α-disodium disulfide in P-62m, no. 189 by PBE+D3(BJ) → hole effective mass (harmonic mean over directions) 1.066 m0
GaY2N3 in P3m1, no. 156 by DFT-LDA → hole effective mass (harmonic mean over directions) 2.227 m0
Sr2AlTaO6 (strontium aluminum tantalate) in P4/mmm, no. 123, +3.6% shear, axes [001] and [100] by revPBE (remark: doubtful) → hole effective mass (harmonic mean over directions) 1.292 m0
RbKMg2F6 in P4/mmm by GGA-PBEsol (remark: doubtful) → hole effective mass (harmonic mean over directions) 2.475 m0
rutile tin(IV) oxide, (110)-plane biaxial strain: +1.5% by GGA-PBEsol → hole effective mass (harmonic mean over directions) 1.423 m0, energy relative to the unstrained structure 7.869 meV atom⁻¹, average in-plane normal stress (+ tensile, − compressive) 7.038 GPa
ordered Ba0.5Sr0.5Hf0.5Zr0.5O3 in F-43m, no. 216, at the lattice parameters of BaSrHfTiO6 by GGA-PBE (remark: doubtful) → hole effective mass (harmonic mean over directions) 1.248 m0
BaPbHf2O6 in P4/mmm, no. 123 by GGA-PBE (remark: doubtful) → hole effective mass (harmonic mean over directions) 1.592 m0
ordered MoS0.25Se1.75 in Cm, no. 8 by PBE+D3(BJ) → hole effective mass (harmonic mean over directions) 0.899 m0
hexagonal gallium mononitride, (0001)-plane biaxial strain: +2% by GGA-PBEsol → hole effective mass (harmonic mean over directions) 0.326 m0, energy relative to the unstrained structure 11.43 meV atom⁻¹, average in-plane normal stress (+ tensile, − compressive) 7.887 GPa [observed: unstrained GaN (wurtzite, P63mc): hole mass 0.8 m_e (approximate)]
GaAl2P3 in C222, no. 21, -3% (010) biaxial strain, out-of-plane dimension fixed by GGA-PBEsol → hole effective mass (harmonic mean over directions) 0.306 m0, energy relative to the unstrained structure 24.11 meV atom⁻¹, average in-plane normal stress (+ tensile, − compressive) -6.621 GPa
Cd3ZnSeTe3 in R3m, at 1 GPa by GGA-PBEsol → hole effective mass (harmonic mean over directions) 0.149 m0
Al3As2Sb in I-4m2, no. 119 by r2SCAN+D3(BJ) → hole effective mass (harmonic mean over directions) 0.242 m0
ordered CuIn0.5Ga0.5O2 in P-3m1, no. 164 by GGA-PBE (remark: doubtful) → hole effective mass (harmonic mean over directions) 3.244 m0
ordered Sn0.5Si0.25Ge0.25O2 in Immm, no. 71, (001)-plane biaxial strain: -2.25% by GGA-PBEsol → hole effective mass (harmonic mean over directions) 1.359 m0, energy relative to the unstrained structure 24.16 meV atom⁻¹, average in-plane normal stress (+ tensile, − compressive) -16.95 GPa
YCuOSe in R3m, no. 160 by GGA-PBEsol → hole effective mass (harmonic mean over directions) 0.255 m0
matlockite-type BaFCl in P4/nmm by r2SCAN meta-GGA → hole effective mass (harmonic mean over directions) 1.605 m0, T_m 1164 K [observed: melting point 1281 K (PbFCl type)]